Computed values

* BaFe$_2$TeO$_6$ (Cmc2$_1$): r2SCAN shear modulus G 32 GPa, Young's modulus E 84 GPa
* BeAl2SiP4 (I-4): r2SCAN shear modulus G 62 GPa, Young's modulus E 152 GPa
* YBiO$_4$ (P2$_1$/c): r2SCAN shear modulus G 78.4 GPa, Young's modulus E 202 GPa
* Sr3SnSe4 (Pm-3m): r2SCAN+rVV10 shear modulus G 29 GPa, Young's modulus E 72 GPa
* Zr$_7$B$_8$N$_3$ (R$\bar{3}$m): r2SCAN shear modulus G 209.5 GPa, Young's modulus E 491 GPa
* Co$_3$Pt (Pmmn): r2SCAN shear modulus G 97 GPa, Young's modulus E 254 GPa
* Li2FeMoO4 (I-4m2): r2SCAN+U shear modulus G 91 GPa, Young's modulus E 222 GPa
* Nb$_3$Fe$_3$B (Fd$\bar{3}$m): r2SCAN shear modulus G 92 GPa, Young's modulus E 236 GPa